DFT results

Within r2SCAN+rVV10, ordered CdTe₀.₅S₀.₅ in P3m1, #156 is found to have a cadmium 4d occupation number per atom of 10, a DOS-weighted average of E − E_VBM over occupied Cd 4d states of -8.52 eV, a tellurium 5s occupation number per atom of 1.9, a DOS-weighted average of E − E_VBM over occupied Te 5s states of -10.93 eV, a tellurium 5p occupation number per atom of 5.1 and a DOS-weighted average of E − E_VBM over occupied Te 5p states of -2.12 eV.
La₅RuSn₂ in Pbam, #55 was studied in DFT (r2SCAN), where its tin 5s occupation number per atom equals 1.4, its Sn 5s-band center vs. EF (occupied states) equals -6.93 eV, its tin 5p occupation number per atom equals 3.0 and its Sn 5p-band center vs. EF (occupied states) equals -1.54 eV.